{"compound": "Ga₆Te₃SeS₂", "system": "2D form", "method": "PBE", "remark": "doubtful: the cell and its end members may not have kept one structure", "energy of mixing from Ga2TeSe and Ga2TeS as such sheets [meV/atom]": -1.688}